Computed values

F_i at the Σ3 (112)[1-10] STGB in CsCl-type RuAl, with 1.15 solute atoms per square nanometre / r²SCAN (remark: not checked against measurements) / E_seg (best site, relative to the matching site in bulk RuAl, negative if bound) -1.40 eV